## wurtzite AlN [P63mc], Sc on Al's site next to interstitial N, charge +2, spin 1/2, about Cs symmetry, nucleus: N with 3 Al at 1.86 to 1.91 Å and 1 Sc at 2.02 Å, 2.8 Å from the atom with the most spin, mean of 2 alike
r²SCAN on HSE06 geometries results
remark: in a test radical the isotropic part was over 25% off the all-electron value
¹⁴N Fermi contact hyperfine constant: 2.05 MHz
axial part b of the ¹⁴N hyperfine interaction (A∥ = a$_{iso}$ + 2b): 1.15 MHz